{"formula": "(101̄0) CaAs surface", "sg": "P6̄2m, hexagonal", "case": "11.3 Å slab", "xc": "BEEF-vdW", "WF [eV]": 3.4}
{"formula": "AgAuSn2Sb2", "sg": "P-4m2", "xc": "r²SCAN", "mixing energy relative to AgSnSb and AuSnSb in the F4̄3m structure [meV per atom]": 0.089}
{"formula": "(100) Sr₃Au₂In₇ surface", "sg": "C2/m, monoclinic", "case": "5.0 Å slab", "xc": "r2SCAN+rVV10", "γ_surf [J/m^2]": 0.8}
{"formula": "ZrTi₃C₂S₂", "sg": "P3m1, trigonal", "xc": "rev-vdW-DF2", "electronic DOS in a window of about ±0.4 eV centered on the Fermi energy [states/eV per atom]": 0.301}
{"formula": "ordered Mg₀.₂₅Cd₀.₇₅Se", "sg": "P4̄3m, cubic", "xc": "WC", "average electron effective mass [m0]": 0.09}
{"formula": "Li₂ZnSiS₄", "sg": "I4̄, tetragonal", "xc": "HSE", "computed lowest direct bandgap [eV]": 4.574}
{"formula": "LiSr₂AgO₄", "sg": "P4/mmm, tetragonal", "case": "neutral Sr vacancy defect, 32-atom supercell", "xc": "r2SCAN+D3(BJ)-ATM", "total spin magnetic moment of the cell [μB]": 2, "highest spin magnetic moment among all atomic sites [μB]": 0.149}
{"formula": "Hf₂ZrV₂Se₁₀", "sg": "C2/m, monoclinic", "case": "2D sheet, 1-layer slab", "xc": "r2SCAN+D3(BJ)", "electronic DOS in a window of about ±0.2 eV centered on the Fermi energy [states/eV per atom]": 0.273, "spin polarisation of the electronic states near the Fermi level [%]": 61.18, "highest spin magnetic moment among all atomic sites [μB]": 1.456}
{"formula": "Ta4Mo", "sg": "I4/m", "case": "(100) surface, 14.6 Å film", "xc": "GGA-PBEsol", "γ_surf [J/m^2]": 3.1}
{"formula": "SnTeS4", "sg": "Pmn21", "case": "sheet, 2 layers", "xc": "rVV10", "E_vac − E_VBM [eV]": 6.2}
{"formula": "ScCuSe₂", "sg": "P2/m, monoclinic", "xc": "r²SCAN", "computed largest Eg near the Fermi energy [eV]": 0.474, "computed ε(lowest unoccupied) − ε(highest occupied) [eV]": 0.474}
{"formula": "RhAg₇", "sg": "Fm3̄m, cubic", "case": "neutral Rh vacancy defect, 32-atom cell, Ag-rich growth conditions", "xc": "SevenNet-l3i5 (machine-learned potential)", "E_form [eV]": 1.0}
{"formula": "Rh₅Cu", "sg": "C2/m, monoclinic", "xc": "MACE-MPA-0 (machine-learned potential)", "arithmetic mean of the Voigt and Reuss shear moduli [GPa]": 111.6, "isotropic Young's modulus in the Voigt–Reuss–Hill (VRH) scheme [GPa]": 291.2, "ν_VRH": 0.304, "polycrystalline longitudinal elastic wave velocity vl [km s⁻¹]": 5.853, "transverse acoustic velocity vT in polycrystalline form [km s⁻¹]": 3.104, "Debye temperature from elastic constants [K]": 430.5}
{"formula": "Zn₇Ga₃", "sg": "P1̄, triclinic", "case": "neutral Zn antisite on the Ga site (10-fold site), 30-atom cell, Ga-rich growth conditions", "xc": "vdW-DF-cx", "remark": "doubtful: it includes the strain energy of another functional's geometry", "E_form [eV]": -0.1}
{"formula": "SrSnO3", "sg": "R-3c", "case": "Si substituting for Sn, 1 in 8", "xc": "HSE", "computed largest Eg near the Fermi energy [eV]": 3.375, "computed ε(lowest unoccupied) − ε(highest occupied) [eV]": 3.375, "measured": "undoped SrSnO3 (Pnma): band gap = 3.93 eV"}
{"formula": "Al₈P₃As₄Sb", "sg": "Pm, monoclinic", "case": "neutral Sb vacancy defect, 64 atoms per supercell, pure elements as reference", "xc": "TM", "remark": "doubtful: it includes the strain energy of another functional's geometry", "E_form [eV]": 2.5}